Q: What does PBEsol give for MgLa$_{2}$N$_{2}$ (I4/mmm)?
A: The ρλ figure of merit for basal-plane transport is 32.13 10⁻¹⁶ Ω m², the c-axis resistivity–mean free path product is 11.52 10⁻¹⁶ Ω m², the ν$_{VRH}$ is 0.246, the aggregate compressional wave velocity V$_{P}$ is 5.390 km s⁻¹, the polycrystalline shear wave velocity is 3.129 km s⁻¹ and the Debye temperature from elastic wave velocities is 388.1 K.